Q: What does r2SCAN meta-GGA give for K2LiMnP2 (Ibam)?
A: The quadrupole coupling size (Li) is 0.131 MHz, the highest NQR line (Li) is 0.066 MHz, the field gradient Vzz (Mn) is 2.20 ×10²¹ V/m², the field gradient's asymmetry (Mn) is 0.91, the quadrupole coupling size (Mn) is 17.6 MHz and the highest NQR line (Mn) is 4.71 MHz.

Q: What does r2SCAN meta-GGA give for the 121Sb Mössbauer spectrum of Hf2GaSb3 (P-4m2)?
A: The mean isomer shift against InSb is 0.76 mm/s.

Task: estimate the r2SCAN meta-GGA result for TaNb6Zn (Pm-3) (remark: metallic, and in good metals electrons carry most of the heat).
Answer: bulk over shear modulus 3.19, longitudinal sound speed 5.12 km/s, transverse sound speed 2.41 km/s, mean sound speed 2.71 km/s, Debye temperature 309 K and minimum lattice thermal conductivity 0.81 W/(m K)

Q: What does r2SCAN meta-GGA give for TiPd2Pt9 (P4/mmm)?
A: The nearest neighbours (Pt–Pt) is 2.73 Å, the nearest neighbours (Ti–Pt) is 2.73 Å and the nearest neighbours (Pd–Pt) is 2.77 Å.